{"formula": "Rb2NaMnF6", "case": "(100) film, about 12 Å thick, with Cl for the outermost F", "xc": "HSE12", "calculated bandgap energy [eV]": 2.60}
{"formula": "GaAl4N5 (001)", "sg": "Immm, No. 71", "case": "7.2 Å slab", "xc": "HISS", "EA [eV]": 3.09}
{"formula": "Zr4Ru", "sg": "I4/m, No. 87", "case": "neutral missing zirconium atom, 25-atom supercell, Ru-rich conditions", "xc": "PBEsol", "formation enthalpy [eV]": 2.26}
{"formula": "Ti2CSb", "sg": "R-3m, No. 166", "xc": "SevenNet-l3i5 (machine-learned potential)", "stiffness matrix element C44 [GPa]": 30.04, "isotropic Poisson ratio (VRH)": 0.352, "polycrystalline longitudinal elastic wave velocity v_l [km/s]": 5.439, "transverse wave speed c_T in a polycrystalline solid [km/s]": 2.602, "Debye temperature derived from elastic moduli [K]": 352.7}